DFT results

Within r2SCAN+rVV10, Zr(NMe2)4 adsorbed on bare Co(0001) (0.68 intact molecules per nm²) is found to have a net Bader charge on the adsorbate of 0.02 e, a work function change on adsorption of -1.41 eV and a magnitude of the adsorbate's Hirshfeld spin moment of 0.27 μB.

Within r2SCAN+rVV10, HfCp(NMe2)3 adsorbed on fluorinated monoclinic ZrO2(-111), with 18.0 F per nm² (coverage 0.75 per nm², intact) (remark: the surface is metastable, as it has a lower form; a bond of the surface opens) is found to have a net Bader charge on the adsorbate of 0.34 e and a vacuum level shift on adsorption of -2.22 eV.

HCO on F-precovered Mo(110) (7.1 F/nm²) (periodic surface cell of 1.12 square nanometres) was studied in rev-vdW-DF2 (remark: the layer rearranges into a higher form than its reference, and a lower one may exist), where its net Bader charge on the adsorbate equals -1.06 e, its work function change on adsorption equals -0.16 eV and its highest harmonic wavenumber of the adsorbate equals 2968 cm-1.

Ir(acac)(CO)2 adsorbed on Si-terminated IrSi(011) (axes b < a < c) precovered with 6.4 Cl per nm² (1.57 nm² cell, acac: acetylacetonate) was studied in rev-vdW-DF2 (remark: the surface itself rearranges; the layer rearranges into a higher form than its reference, and a lower one may exist), where its net Bader charge on the adsorbate equals -0.90 e, its work function change on adsorption equals -0.80 eV and its highest harmonic wavenumber of the adsorbate equals 3111 cm-1.

EtNH2 adsorbed on α-cristobalite SiO2(101) with 4.9 single silanols per nm² (0.61 intact molecules per nm²) was studied in r2SCAN+rVV10, where its net Bader charge on the adsorbate equals 0.11 e and its vacuum level shift on adsorption equals -0.42 eV.

Within rev-vdW-DF2, atomic H adsorbed on Si-terminated C54-TiSi2(111) precovered with 3.7 N(CH3)2 per nm² (periodic surface cell of 1.36 square nanometres) is found to have a net Bader charge on the adsorbate of -0.67 e, a work function change on adsorption of -0.05 eV and a highest harmonic wavenumber of the adsorbate of 1543 cm-1.

Within rev-vdW-DF2, SiClI$_2$ adsorbed on the Si-terminated (10$\bar{1}$1) surface of hexagonal MoSi$_2$ (remark: the surface itself rearranges; some starts fell apart, so it may be short-lived) is found to have a net Bader charge on the adsorbate of -0.32 e, a work function change on adsorption (one adsorbate per 1.07 nm²) of -0.27 eV and a highest harmonic wavenumber of the adsorbate of 499 cm-1.

SiCl4 adsorbed on Ge(100)-(2×1), with one Cl on each dimer atom (coverage 0.78 per nm², intact) was studied in r2SCAN+rVV10, where its net Bader charge on the adsorbate equals 0.00 e and its vacuum level shift on adsorption equals 0.02 eV.

Al(CH3)3 adsorbed on Al/Ni-terminated NiAl(110) precovered with 7.5 Cl per nm² (0.94 nm² cell) was studied in rev-vdW-DF2, where its net Bader charge on the adsorbate equals 0.04 e, its work function change on adsorption equals 0.20 eV and its highest harmonic wavenumber of the adsorbate equals 3011 cm-1.

Within rev-vdW-DF2, atomic B adsorbed on Si-terminated tetragonal WSi2(112) (remark: an adsorbed atom has sunk below the surface) is found to have a net Bader charge on the adsorbate of -1.67 e, a work function change on adsorption (one adsorbate per 1.24 nm²) of 0.03 eV and a highest harmonic wavenumber of the adsorbate of 617 cm-1.

Within r2SCAN+rVV10, ZnMe2 adsorbed on Ru(0001), with a quarter layer of O in hcp hollows (2×2) (0.99 intact molecules per nm²) (remark: at best metastable, as a reacted form is lower in r2SCAN+rVV10) is found to have a net Bader charge on the adsorbate of 0.06 e and a work function change on adsorption of -0.44 eV.

H$_2$O adsorbed on CH$_3$-terminated Si(111), with one CH$_3$ on each top Si atom (0.87 intact molecules per nm²) was studied in r2SCAN+rVV10, where its net Bader charge on the adsorbate equals -0.01 e and its vacuum level shift on adsorption equals -0.18 eV.

Within r2SCAN+rVV10, H$_2$ on fluorinated alpha-Al$_2$O$_3$(0001) with 15.3 bridge-bonded F per nm² (0.73 intact molecules per nm²) is found to have a net Bader charge on the adsorbate of 0.01 e and a vacuum level shift on adsorption of -0.01 eV.

AlClI on Al/Rh-terminated RhAl(110) was studied in rev-vdW-DF2 (remark: a pose with a barely broken bond is lower; some starts fell apart, so it may be short-lived), where its net Bader charge on the adsorbate equals 0.58 e, its work function change on adsorption (one adsorbate per 1.01 nm²) equals 0.21 eV and its highest harmonic wavenumber of the adsorbate equals 535 cm-1.

Within r2SCAN+rVV10, HCOOH adsorbed at the bare (100) facet of MgO (0.71 intact molecules per nm²) (remark: at best metastable, as a reacted form is lower in r2SCAN+rVV10) is found to have a net Bader charge on the adsorbate of -0.39 e and a vacuum level shift on adsorption of 0.42 eV.

Within rev-vdW-DF2, CH$_2$C(CH$_2$)N adsorbed on the (111) facet of CoSi$_2$ with Si as the terminating layer is found to have a net Bader charge on the adsorbate of -1.81 e, a work function change on adsorption (one adsorbate per 1.12 nm²) of -0.57 eV and a highest harmonic wavenumber of the adsorbate of 3052 cm-1.

Within r2SCAN+rVV10, bromine atom bound to the bare tungsten(110) surface (0.88 adsorbates per nm²) is found to have a net Bader charge on the adsorbate of -0.53 e, a work function change on adsorption of -0.22 eV and a magnitude of the adsorbate's Hirshfeld spin moment of 0.00 μB.

Ni(EtCp) adsorbed on Si-terminated NiSi2(111) was studied in rev-vdW-DF2, where its net Bader charge on the adsorbate equals -0.66 e, its work function change on adsorption (one adsorbate per 1.15 nm²) equals -0.52 eV and its highest harmonic wavenumber of the adsorbate equals 3127 cm-1.

dmap adsorbed on Ni/Si-terminated NiSi(111) (dmap: 1-dimethylamino-2-propoxide) was studied in rev-vdW-DF2, where its net Bader charge on the adsorbate equals -0.78 e, its work function change on adsorption (one adsorbate per 1.16 nm²) equals -1.31 eV and its highest harmonic wavenumber of the adsorbate equals 3043 cm-1.

SiMe3Cl adsorbed on amorphous Si3N4 with 4.3 NH2 and 4.3 NH per nm² (coverage 0.86 per nm², intact) was studied in r2SCAN+rVV10 (remark: one small patch, and a learned potential made the glass; the surface is metastable, as it has a lower form), where its net Bader charge on the adsorbate equals 0.00 e and its vacuum level shift on adsorption equals -0.15 eV.

Within rev-vdW-DF2, Ir(CH3NC(CH3)NCH2) adsorbed on Al/Ir-terminated IrAl(110) is found to have a net Bader charge on the adsorbate of -1.15 e, a work function change on adsorption (one adsorbate per 1.02 nm²) of -1.46 eV and a highest harmonic wavenumber of the adsorbate of 3073 cm-1.

Within rev-vdW-DF2, PF adsorbed on Al-terminated RuAl(100) (remark: some starts fell apart, so it may be short-lived) is found to have a net Bader charge on the adsorbate of -1.60 e, a work function change on adsorption (one adsorbate per 1.07 nm²) of 0.99 eV and a highest harmonic wavenumber of the adsorbate of 617 cm-1.

B$_2$H$_6$ on an initially clean, non-crystalline InGaZnO$_4$ surface (0.86 intact molecules per nm²) was studied in r2SCAN+rVV10 (remark: one small patch, and a learned potential made the glass; at best metastable, as a reacted form is lower in r2SCAN+rVV10), where its net Bader charge on the adsorbate equals 0.05 e and its vacuum level shift on adsorption equals -0.40 eV.

Within r2SCAN+rVV10, CO on an AlN(0001) slab with NH$_2$ on three out of four top Al atoms and NH$_3$ on the others (1.00 intact molecules per nm²) (remark: the slab has an unscreened polarization field) is found to have a net Bader charge on the adsorbate of -0.02 e and a vacuum level shift on adsorption of 0.05 eV.

Within rev-vdW-DF2, Ir(cyclo[CCH2CH2CHCHCH2CH2CH])(MeCp) adsorbed on Ir(211) (remark: some starts fell apart, so it may be short-lived) is found to have a net Bader charge on the adsorbate of -0.23 e, a work function change on adsorption (one adsorbate per 1.82 nm²) of -1.25 eV and a highest harmonic wavenumber of the adsorbate of 3113 cm-1.

CH3C(CH)OH adsorbed on Si-terminated MnP-type RhSi(011) (axes b < a < c) was studied in rev-vdW-DF2, where its net Bader charge on the adsorbate equals -0.68 e, its work function change on adsorption (one adsorbate per 1.58 nm²) equals -0.16 eV and its highest harmonic wavenumber of the adsorbate equals 3127 cm-1.

CH$_3$N(C)CH/Rh(111) was studied in rev-vdW-DF2, where its net Bader charge on the adsorbate equals -0.20 e, its work function change on adsorption (one adsorbate per 1.01 nm²) equals -1.17 eV and its highest harmonic wavenumber of the adsorbate equals 3054 cm-1.

Mo(NH2)F3 adsorbed on Mo/N-terminated β-Mo2N(001) was studied in rev-vdW-DF2, where its net Bader charge on the adsorbate equals -1.20 e, its work function change on adsorption (one adsorbate per 1.08 nm²) equals -0.16 eV and its highest harmonic wavenumber of the adsorbate equals 3397 cm-1.

Within r2SCAN+rVV10, Si(nPr)Cl3 adsorbed on 4H-SiC(0001), with one OH on each top Si atom (1.02 intact molecules per nm²) (remark: an idealized termination) is found to have a net Bader charge on the adsorbate of 0.02 e and a vacuum level shift on adsorption of 0.19 eV.

SiH$_3$Cl on fluorinated m-HfO$_2$($\bar{1}$11), surface F density 18.3 × 10¹⁴ cm⁻² (0.76 intact molecules per nm²) was studied in r2SCAN+rVV10 (remark: the surface is metastable, as it has a lower form), where its net Bader charge on the adsorbate equals 0.06 e and its vacuum level shift on adsorption equals -0.40 eV.

Within r2SCAN+rVV10, AlCl3 adsorbed on bare Nb(110) (coverage 0.81 per nm², intact) (remark: at best metastable, as a reacted form is lower in r2SCAN+rVV10) is found to have a net Bader charge on the adsorbate of -0.90 e and a work function change on adsorption of -0.13 eV.

Within r2SCAN+rVV10, NO adsorbed on bare Cu(111) (coverage 1.14 per nm², intact) is found to have a net Bader charge on the adsorbate of -0.57 e, a work function change on adsorption of 0.18 eV and a magnitude of the adsorbate's Hirshfeld spin moment of 0.58 μB.